alpha-quartz SiO2 (space group #154), substitutional B on the Si site paired with substitutional C on the O site, charge 0, spin 1/2, about C1 symmetry, nucleus: O with 2 Si at 1.61 to 1.63 Å, 2.93 Å from the atom with the most spin / r2SCAN on HSE06 geometries / quadrupole coupling eQVzz/h of ¹⁷O: -5.44 MHz / net spin on the atom (in its Voronoi cell): 0.013 electrons
α-Al2O3, Fe at an interstitial site, charge +3, spin 1/2, about Ci symmetry, nucleus: O with 4 Al at 1.85 to 1.97 Å, 3.27 Å from the atom with the most spin, mean of 2 alike / r2SCAN on HSE06 geometries / quadrupole coupling eQVzz/h of ¹⁷O: 2.43 MHz / net spin on the atom (in its Voronoi cell): 0.001 electrons
baddeleyite-type HfO2, Fe at an interstitial site, charge 0, spin 1, about C1 symmetry, nucleus: O with 3 Hf at 2.06 to 2.11 Å, 2.41 Å from the atom with the most spin / r2SCAN on HSE06 geometries / quadrupole coupling eQVzz/h of ¹⁷O: -1.10 MHz / net spin on the atom (in its Voronoi cell): 0.026 electrons